DFT results

We ran transition-state theory on PBE0-D3(BJ) on the gas-phase reaction Ge(OEt)4 + H2S → Ge(OEt)3(SH) + EtOH (remark: not checked against measurements; the barrier from the reactants' complex may be much higher) and found that its base-10 logarithm of the per-molecule reaction rate in s⁻¹ at 200 °C and p(co-reactant) = 100 Pa is -4.9, its base-10 logarithm of the per-molecule reaction rate in s⁻¹ at 300 °C and p(co-reactant) = 100 Pa is -3.7 and its base-10 logarithm of the per-molecule reaction rate in s⁻¹ at 400 °C and p(co-reactant) = 100 Pa is -2.8. When the gas-phase reaction Ga(NEt2)3 + H2S → Ga(NEt2)2(SH) + HNEt2 is calculated with transition-state theory on PBE0-D3(BJ) (remark: not checked against measurements; the reactants first form a complex; the barrier from the reactants' complex may be much higher), the base-10 logarithm of the per-molecule reaction rate in s⁻¹ at 200 °C and p(co-reactant) = 100 Pa is 3.0, the base-10 logarithm of the per-molecule reaction rate in s⁻¹ at 300 °C and p(co-reactant) = 100 Pa is 2.7 and the base-10 logarithm of the per-molecule reaction rate in s⁻¹ at 400 °C and p(co-reactant) = 100 Pa is 2.6. When the gas-phase reaction RhCp(C2H4)2 + H2 → RhH(C2H4)2 + CpH is calculated with transition-state theory on CCSD(T)//PBE0-D3(BJ) (remark: not checked against measurements; the saddle lies below the separated products; oxidative addition wasn't searched), the base-10 logarithm of the per-molecule reaction rate in s⁻¹ at 200 °C and p(co-reactant) = 100 Pa is -15.7, the base-10 logarithm of the per-molecule reaction rate in s⁻¹ at 300 °C and p(co-reactant) = 100 Pa is -12.3 and the base-10 logarithm of the per-molecule reaction rate in s⁻¹ at 400 °C and p(co-reactant) = 100 Pa is -9.9. When the gas-phase reaction Se(NMe2)2 + NH3 → Se(NH2)(NMe2) + HNMe2 is calculated with transition-state theory on PBE0-D3(BJ)//ωB97M-V (remark: not checked against measurements; the barrier from the reactants' complex may be much higher), the base-10 logarithm of the per-molecule reaction rate in s⁻¹ at 200 °C and p(co-reactant) = 100 Pa is -12.3, the base-10 logarithm of the per-molecule reaction rate in s⁻¹ at 300 °C and p(co-reactant) = 100 Pa is -9.7 and the base-10 logarithm of the per-molecule reaction rate in s⁻¹ at 400 °C and p(co-reactant) = 100 Pa is -8.0. When the gas-phase reaction SiH3(NSi2H6) + H2O → SiH2(NSi2H6)(OH) + H2 (NSi2H6: disilylamido) is calculated with transition-state theory on PBE0-D3(BJ) (remark: not checked against measurements; the barrier from the reactants' complex may be much higher), the base-10 logarithm of the per-molecule reaction rate in s⁻¹ at 200 °C and p(co-reactant) = 100 Pa is -11.1, the base-10 logarithm of the per-molecule reaction rate in s⁻¹ at 300 °C and p(co-reactant) = 100 Pa is -8.7 and the base-10 logarithm of the per-molecule reaction rate in s⁻¹ at 400 °C and p(co-reactant) = 100 Pa is -7.1. When the gas-phase reaction Co(iPr-amd)2 + NH3 → Co(NH2)(iPr-amd) + HiPr-amd (iPr-amd: N,N'-diisopropylacetamidinato) is calculated with transition-state theory on ωB97M(2)//PBE0-D3(BJ) (remark: not checked against measurements; the saddle lies below the separated products; the reactants first form a complex; the barrier from the reactants' complex may be much higher), the base-10 logarithm of the per-molecule reaction rate in s⁻¹ at 200 °C and p(co-reactant) = 100 Pa is -1.3, the base-10 logarithm of the per-molecule reaction rate in s⁻¹ at 300 °C and p(co-reactant) = 100 Pa is 0.8 and the base-10 logarithm of the per-molecule reaction rate in s⁻¹ at 400 °C and p(co-reactant) = 100 Pa is 1.8. We ran transition-state theory on PBE0-D3(BJ) on the gas-phase reaction WOCl4 + H2O → WOCl3(OH) + HCl (remark: not checked against measurements; the barrier from the reactants' complex may be much higher) and found that its base-10 logarithm of the per-molecule reaction rate in s⁻¹ at 200 °C and p(co-reactant) = 100 Pa is 0.6, its base-10 logarithm of the per-molecule reaction rate in s⁻¹ at 300 °C and p(co-reactant) = 100 Pa is 1.0 and its base-10 logarithm of the per-molecule reaction rate in s⁻¹ at 400 °C and p(co-reactant) = 100 Pa is 1.3. We ran transition-state theory on ωB97M-V on the gas-phase reaction AlHMe2 + HF → AlMe2F + H2 (remark: not checked against measurements; the reactants first form a complex; the barrier from the reactants' complex may be much higher) and found that its base-10 logarithm of the per-molecule reaction rate in s⁻¹ at 200 °C and p(co-reactant) = 100 Pa is 7.0, its base-10 logarithm of the per-molecule reaction rate in s⁻¹ at 300 °C and p(co-reactant) = 100 Pa is 6.3 and its base-10 logarithm of the per-molecule reaction rate in s⁻¹ at 400 °C and p(co-reactant) = 100 Pa is 5.8.